compound & symmetry & functional & formation energy [eV per atom] \\
\hline
cubic CuPdTi$_6$ & Pm-3, #200 & PET-OMAD-S (machine-learned potential) & -0.21 \\